* ordered Mg₀.₇₅Zn₀.₂₅O in Cm, (010) face, d_slab = 8.2 Å: DFT (PBEsol) surface formation energy 1.3 J/m^2
* sodium disulfide (NaS) in I4/mmm: vdW-DF3-opt1 conduction-band effective mass 0.54 m0